Calculated properties

With r2SCAN+rVV10, we obtain for a free-standing (011) film of 8 cation layers cut from monoclinic (P21/c) ZrO2 (with 1 × (O added as a peroxide) on each face per 38 Å² cell) (remark: not checked against measurements) a surface stress σs parallel to the 5.13 Å side of the cell (+ tensile, − compressive) of -0.13 N/m, a surface stress perpendicular to the 5.13 Å cell edge (tensile positive) of 3.75 N/m and an absolute off-diagonal component of the surface stress tensor, with one axis along the 5.13 Å cell edge of 0.69 N/m.